Calculated properties

When Ca substituting for Mg in MgC2O4 in P21/c (1 in 4) is calculated with DD-r2SCANH, the calculated widest gap near the Fermi level is 7.354 eV and the calculated gap between filled and empty levels is 7.354 eV.